Compound, Space group, Method, Result
Nb3Bi, Pm-3n, r2SCAN, number of electrons in occupied 4d states per Nb atom 4.4; barycentre of the filled part of the Nb 4d band referenced to the Fermi energy -1.88 eV; number of electrons in occupied 6s states per Bi atom 1.4; barycentre of the filled part of the Bi 6s band referenced to the Fermi energy -12.14 eV; number of electrons in occupied 6p states per Bi atom 3.3; barycentre of the filled part of the Bi 6p band referenced to the Fermi energy -4.16 eV
Ca2ScHfO6, P21/c, r2SCAN, Fermi-level DOS projected onto Ca 3d orbitals (per eV per Ca atom) 0.068; Fermi-level DOS projected onto Sc 3d orbitals (per eV per Sc atom) 0.059; Fermi-level DOS projected onto Hf 5d orbitals (per eV per Hf atom) 0.042; Fermi-level DOS projected onto O 2p orbitals (per eV per O atom) 1.15
CaMgCu2, "R-3m, No. 166", r2SCAN, energy width ΔE of the hyperbolic window 0.00 eV; average interband dielectric loss factor ε″ over the 800–2500 nm band 26
PbZnP2O7, "P21/c, No. 14", r2SCAN, principal EFG component Vzz at the Pb site -12.4 ×10²¹ V/m²; EFG asymmetry parameter η at the Pb site 0.75; principal EFG component Vzz at the Zn site 5.52 ×10²¹ V/m²; EFG asymmetry parameter η at the Zn site 0.17; Zn quadrupolar coupling constant CQ (absolute value) 16.3 MHz; highest NQR transition frequency for Zn 4.86 MHz